Computed values

orthorhombic Zn₄Rh₄La₃ in Immm, orthorhombic
functional: r²SCAN
ρ_calc: 8.43 g/cm3
E_compound − E_competing phases: 61 meV atom⁻¹
atomization energy per atom: 4.22 eV/atom
density of states at the Fermi energy: 0.46 per eV per atom

monoclinic CBi₂ in P2/m, monoclinic
functional: HSE06+D3
formation enthalpy: 0.04 eV/atom

Ni2CrO5 in I41/amd
functional: r2SCAN+U
bulk modulus B: 134 GPa

Heusler VFe₂Si
functional: r²SCAN
formation enthalpy: -0.36 eV/atom

Ba3H5 in P63/mcm
functional: r²SCAN
ρ_calc: 4.37 g/cm3
E_compound − E_competing phases: 32 meV atom⁻¹
atomization energy per atom: 2.79 eV/atom
density of states at the Fermi energy: 0.18 per eV per atom

monoclinic ordered Ga₁.₅Al₀.₅O₃ in P2/m, monoclinic
functional: r²SCAN
ρ_calc: 5.42 g/cm3
E_compound − E_competing phases: 3 meV atom⁻¹
atomization energy per atom: 5.30 eV/atom

tetragonal Fe₅Si₃(104) in P4/mmm, tetragonal
functional: r²SCAN
surface formation energy: 1.81 J/m2

triclinic GeSe₃S in P1, triclinic
functional: r2SCAN+rVV10
ρ_calc: 4.38 g/cm3
E_compound − E_competing phases: 125 meV atom⁻¹
atomization energy per atom: 3.13 eV/atom